DFT results

Formula; Symmetry; System; Theory; Atomic volume [Å³ per atom]
CeLaZn4; Imm2; -1.5% biaxial strain in the (001) plane; DFT-PBEsol; 20
MgCd3Zn4O8; P3m1; -2% biaxial strain in the (0001) plane; DFT-PBEsol; 13
trigonal Ag1 Cl2 Na1; P3m1; -; DFT-PBE; 29
ZnLaYO4; I4mm; -; DFT-PBE; 13